First-principles data

GeHfSiN4 (P2_1/m) by PET-MAD-S 1.6+D3(BJ) (machine-learned potential) (remark: doubtful: the cell and its end members may not have kept one structure) => GeSi2N4–GeHf2N4 mixing energy (P21/m endmembers as reference) 57.05 meV per atom